Computed values

Compound	System	Theory	Remark	d(Mo–H) [Å]	Shortest Mo-Mo bond distance [Å]	d_max(Mo–Mo) [Å]	Surface–adsorbate Mo–C bond length [Å]	Surface–adsorbate Mo–Hf bond length [Å]
bare Mo(110)	surface Mo atom (bonded to H and 10 Mo, and to C and Hf of the adsorbate; 0.2 Å above the adsorbate-free surface's top heavy atom) beside reacted Hf(MeCp)2Me(OMe) (rearranged), coverage 0.65 per nm²	r2SCAN+rVV10	other products may be lower	1.84	2.67	3.23	2.39	2.91